1. cubic GdAg2In [No. 225]: r2SCAN, with independent particles film's extinction coefficient k at 193 nm 1.82, film's refractive index n at 193 nm 1.06
2. hexagonal Au2Ga3 [No. 194]: r2SCAN, with independent particles film's extinction coefficient k at 193 nm 1.71, film's refractive index n at 193 nm 1.02, thickness for an optical density of 3 at 193 nm 66 nm